Calculated properties

According to r²SCAN+rVV10, Mg substituting for Ni in PdNiGe in P4/nmm (1 in 8) has an energy of substitution of 1.57 eV.
At the HSE06+D3(BJ) level, gold incorporated on the sulfur sublattice (Au_S) (site 1 of 3) in monoclinic HfS3 in P21/m (substituted fraction x = 1/24) (remark: doubtful: it includes the strain energy of another functional's geometry) shows an energy of substitution of 1.87 eV.
According to rMS-RPBEl, bismuth incorporated on the tellurium sublattice (Bi_Te) in tetragonal Ag2ZnGeTe4 in I-4 (substituted fraction x = 1/16) (remark: doubtful: it includes the strain energy of another functional's geometry) has an energy of substitution of 1.18 eV.
At the r2SCAN meta-GGA level, tin incorporated on the antimony sublattice (Sn_Sb) (next to 1 Al, 2 Ga and 1 In) in monoclinic InGa4AlSb6 in P2 (substituted fraction x = 1/24) (remark: doubtful) shows an energy of substitution of 0.86 eV.
According to HSE06 hybrid DFT, boron incorporated on the carbon sublattice (B_C) (site 3 of 4) in trigonal Hf2TiC3 in P-3m1 (substituted fraction x = 1/24) has an energy of substitution of 1.58 eV.
According to r²SCAN+D3(BJ)-ATM, Ge substituting for C in Zr8C3N4O in R-3m (1 in 6) (remark: doubtful: it includes the strain energy of another functional's geometry) has an energy of substitution of 3.89 eV.
According to HSE06 hybrid DFT, nickel incorporated on the iridium sublattice (Ni_Ir) in tetragonal IrPtSn4 in P4/mmm (substituted fraction x = 1/4) has an energy of substitution of 0.89 eV.
At the GGA-PBEsol level, lutetium incorporated on the magnesium sublattice (Lu_Mg) in MgSiO3 post-perovskite (substituted fraction x = 1/6) shows an energy of substitution of 1.73 eV.
According to HSE06 hybrid DFT, indium incorporated on the aluminum sublattice (In_Al) in hexagonal ZrNbAlC in P63mc (substituted fraction x = 1/8) (remark: doubtful: it includes the strain energy of another functional's geometry) has an energy of substitution of 0.17 eV.
According to r²SCAN+rVV10, manganese incorporated on the tantalum sublattice (Mn_Ta) in trirutile NiTa2O6 (substituted fraction x = 1/8) (remark: doubtful: it includes the strain energy of another functional's geometry) has an energy of substitution of 5.55 eV.
According to AM05, manganese incorporated on the ruthenium sublattice (Mn_Ru) (14-fold site) in tetragonal CaNb2Ru3 in P4/mmm (substituted fraction x = 1/12) (remark: doubtful: it includes the strain energy of another functional's geometry) has an energy of substitution of 0.34 eV.
At the r²SCAN-L level, antimony incorporated on the tellurium sublattice (Sb_Te) in trigonal Pb2CdSeTe2 in P-3m1 (substituted fraction x = 1/8) (remark: doubtful: it includes the strain energy of another functional's geometry) shows an energy of substitution of 1.53 eV.
At the HSE06 hybrid DFT level, tellurium incorporated on the germanium sublattice (Te_Ge) (site 2 of 2) in orthorhombic GeS2 in Fdd2 (substituted fraction x = 1/12) shows an energy of substitution of 2.24 eV.
At the r2SCAN meta-GGA level, Pb substituting for Ga (next to 3 N) in Ga3Al3N2P4 in Pm (1 in 6) shows an energy of substitution of 2.01 eV.
According to HSE06 hybrid DFT, antimony incorporated on the arsenic sublattice (Sb_As) (site 3 of 5) in orthorhombic In4Ga2PAs5 in Pmm2 (substituted fraction x = 1/10) (remark: doubtful: it includes the strain energy of another functional's geometry) has an energy of substitution of 0.59 eV.
At the SCAN+rVV10 level, gallium incorporated on the boron sublattice (Ga_B) in tetragonal Nb3B2 in P4/mbm (substituted fraction x = 1/12) (remark: doubtful: it includes the strain energy of another functional's geometry) shows an energy of substitution of 1.51 eV.
At the PET-OMat-S (machine-learned potential) level, Bi substituting for As in BaRh2GaAs in I4mm (1 in 5) shows an energy of substitution of 1.29 eV.
According to GGA-PBEsol, carbon incorporated on the nitrogen sublattice (C_N) (site 2 of 3) in monoclinic Ga2AlN3 in Cc (substituted fraction x = 1/24) has an energy of substitution of 4.16 eV.
At the GGA-PBEsol level, platinum incorporated on the copper sublattice (Pt_Cu) in rhombohedral Nb3Mo3CuAl in R3 (substituted fraction x = 1/4) shows an energy of substitution of -1.88 eV.
According to PET-OMat-S (machine-learned potential), Ti substituting for Sn in ilmenite-type ZnSnO3 in R-3 (1 in 8) has an energy of substitution of -4.04 eV.
According to PET-OMat-S (machine-learned potential), tellurium incorporated on the phosphorus sublattice (Te_P) in tetragonal ordered HgSn0.5Si0.5P2 in I-4 (substituted fraction x = 1/16) has an energy of substitution of 0.29 eV.
At the MS-PBEl level, manganese incorporated on the platinum sublattice (Mn_Pt) in tetragonal Pt2Si (substituted fraction x = 1/16) (remark: doubtful: it includes the strain energy of another functional's geometry) shows an energy of substitution of 0.95 eV.
According to r²SCAN+D3(BJ), lutetium incorporated on the indium sublattice (Lu_In) in corundum-type In2O3 in R-3c (substituted fraction x = 1/12) (remark: doubtful: it includes the strain energy of another functional's geometry) has an energy of substitution of -4.85 eV.
According to r²SCAN+rVV10, Cr substituting for Fe (site 2 of 2) in FeSi2 in Cmce (1 in 8) has an energy of substitution of 1.25 eV.
According to GGA-PBEsol, C substituting for N in Zr2TiMo3N6 in P312 (1 in 18) has an energy of substitution of 1.80 eV.
According to GGA-PBEsol, germanium incorporated on the gallium sublattice (Ge_Ga) in orthorhombic BaGa2O4 in Ama2 (substituted fraction x = 1/12) has an energy of substitution of 1.74 eV.
At the r2SCAN meta-GGA level, Bi substituting for Pb (site 4 of 7) in Pb7S3SeTe3 in Cm (1 in 21) shows an energy of substitution of 1.34 eV.
According to GAM, Y substituting for La (next to 1 Bi, 3 Sb and 2 Te) in La6BiSb3Te2 in P-1 (1 in 18) (remark: doubtful: it includes the strain energy of another functional's geometry) has an energy of substitution of 0.71 eV.
According to r2SCAN meta-GGA, phosphorus incorporated on the germanium sublattice (P_Ge) in orthorhombic Si4C3Ge in Amm2 (substituted fraction x = 1/4) has an energy of substitution of -1.73 eV.
At the HSE06 hybrid DFT level, tantalum incorporated on the uranium sublattice (Ta_U) in cubic UAgCu4 in F-43m (substituted fraction x = 1/4) (remark: not the ground state; doubtful: it includes the strain energy of another functional's geometry) shows an energy of substitution of -1.06 eV.
At the GGA-PBEsol level, sulfur incorporated on the bromine sublattice (S_Br) (3-fold site) in triclinic NaIBr3 in P-1 (substituted fraction x = 1/18) shows an energy of substitution of 1.60 eV.
At the MACE-MPA-0 (machine-learned potential) level, oxygen incorporated on the nitrogen sublattice (O_N) (site 1 of 7) in monoclinic Zr3Ti3NbN7 in Cm (substituted fraction x = 1/21) shows an energy of substitution of -1.78 eV.